Simulation summary

- TiO2(001) (anatase, hydroxylated, terminal OH at 4.7 nm⁻²), surface O atom (bonded to H and Ti, and to B of the adsorbate; donating an H bond to O; 0.1 Å below the adsorbate-free surface's top heavy atom) beside intact adsorbed BF3, at a coverage of 0.78/nm²: r²SCAN on r²SCAN+rVV10 geometries (remark: the real surface's full reconstruction is left out) ground-state Bader charge of O -1.37 e, Bader charge on O in the core-hole state, including the charge of the hole -0.83 e
- pristine Ni(111), ordered monolayer of the carboxylic acid C13H23F3O2 (R-COOH → RCOO* + ½ H2, R = 12,12,12-trifluorododecyl): BEEF-vdW on rev-vdW-DF2 geometries (remark: not checked against measurements; a small difference, which magnifies errors) ΔE per added molecule (3.21 → 3.85 molecules/nm², ΔE < 0 favorable) -0.6 eV, ΔE per added molecule (3.85 → 4.81 molecules/nm², ΔE < 0 favorable) -1.4 eV
- Si vacancy near the interface of HfO2/SiO2 on (001)-oriented Si, 4.4 Å into the Si from interface 1, upper (001) face of Si against SiO2, site bonded to 4 Si, E_F at the Si VBM, vs. Si: HISS (remark: one site in one model; the defect moves or rebonds away from this site; not converged with the cell's size; not checked against measurements) E^f (q = +2) 4.00 eV
- Ga2O3 in the amorphous phase, O atom (of a hydroxyl; neighbours Ga at 1.98 Å (which has 5 O), Ga at 2.01 Å (5 O); H at 0.970 Å; 0.97 Å from the defect) at interstitial H (charge -1; as a hydroxyl; nearest metals Ga at 2.4 Å, Ga at 2.5 Å, Ga at 2.8 Å, Ga at 3.0 Å and Ga at 3.0 Å): r2SCAN (remark: not checked against measurements; a learned potential made the glass; metals trap two of the electrons; includes a lasting rearrangement of the glass; without the cell's charged background, about 0.2 eV higher per unit of positive charge; with the core hole its sign may differ) initial-state O 1s core-level binding energy shift relative to the O average in the defect-free film -0.05 eV, initial-state contribution to the O 1s binding energy shift, referenced to the same atom with no defect present -0.39 eV
- wurtzite GaN, Os_Ga defect, charge +2, spin 1/2, about Cs symmetry, nucleus: Os with 4 N at 1.88 to 1.96 Å, part of the defect and with the most spin: DD-PBE0 on HSE06 geometries (remark: transition-metal guests' couplings missed their lab check; much of the isotropic part may be the PAW potential's error; the PAW potential made test molecules' isotropic parts too large; the orbital term is left out, and may be large; the isotropic part lacks core polarization) ¹⁸⁹Os HFC constant a_iso -227 MHz
- gaseous IrCl3, name: iridium trichloride: G0W0@ωB97X-D3(BJ)//ωB97X-D3(BJ) (remark: not checked against measurements) ionization energy of occupied level 13, counted from the highest, degenerate levels grouped 13.4 eV, ionization energy of occupied level 14, counted from the highest, degenerate levels grouped 14.1 eV, ionization energy of occupied level 15, counted from the highest, degenerate levels grouped 14.2 eV, ionization energy of occupied level 16, counted from the highest, degenerate levels grouped 14.6 eV, ionization energy of occupied level 17, counted from the highest, degenerate levels grouped 15.3 eV, ionization energy of occupied level 18, counted from the highest, degenerate levels grouped 15.4 eV
- TaBr5 adsorbed on Ta-precovered (17.7 nm⁻²) Si-terminated TaSi2(10-12), lateral cell area: 1.53 nm²: optB88-vdW//rev-vdW-DF2 (remark: the same calculation in rev-vdW-DF2 missed its lab check on clean surfaces; the surface itself rearranges; an adsorbed state may be short-lived; it may split as it lands; the layer has a lower arrangement that the search missed) binding energy to the surface (negative if bound) -6.48 eV
- In-Ga-O in the amorphous phase (In:Ga at. ratio 1:2), O atom (bonded to 3 Ga; 2.86 Å from the defect) at interstitial H (charge -1; as a hydroxyl; nearest metals Ga at 2.5 Å, Ga at 2.6 Å, In at 2.6 Å, Ga at 2.8 Å and In at 2.8 Å): LAK on r²SCAN geometries (remark: such values missed their lab check; a learned potential made the glass; metals trap two of the electrons, and in HSE06 such forms are almost never as stable as charge +1; includes a lasting rearrangement of the glass) ¹⁷O C_Q 4.87 MHz